CuAu-I ordered In0.5Ga0.5As (P-4m2, #115), V_Ga-H_i, In and Ga in alternate (001) planes (the real alloy is mostly random), charge -2, Cs symmetry, local vibrational mode: the highest of 3, mainly a stretch of As-H; HSE06 at r2SCAN's lattice; harmonic wavenumber (64-site cell, one k-point): 2205 cm-1
HfSiO4 (hafnium(IV) silicate) (I41/amd, #141), B_Si-La_Hf, charge 0, Cs symmetry, local vibrational mode: the 3rd highest of 3, in a phonon gap; PBEsol at r2SCAN's lattice (remark: its lab check passed, but had no case like this); harmonic wavenumber: 727 cm-1
cubic indium monophosphide (F-43m, #216), N_P-V_P, charge +1, C1 symmetry, local vibrational mode: the 3rd highest of 3; DFT (r2SCAN) (remark: the structure may be metastable in r2SCAN); harmonic wavenumber: 396 cm-1; harmonic wavenumber (64-site cell, one k-point): 403 cm-1; harmonic wavenumber (¹⁵N in place of ¹⁴N at the defect's N): 383 cm-1
low-cristobalite SiO2(101) (single-silanol coverage: 4.9 nm⁻²), band of the antisymmetric Si-C stretch of CH3 bonded to Si (mixed with the rock of CH3 bonded to Si; one mode per cell) at the reacting site before the step O-SiMe3* + ZnEt2 → O-ZnEt* + SiMe3Et (earlier: SiMe3(NMe2) binds at O-H and loses NMe2 as HNMe2), cell area 1.6 nm²; r2SCAN+rVV10 (remark: such values missed their lab check in r2SCAN+rVV10; less sure, as it couples to atoms that were held); harmonic wavenumber: 694 cm-1; harmonic wavenumber with D in place of H: 558 cm-1